PBE run on Si2GeSn (space group R3m) finished: calculated band gap = 0.0 eV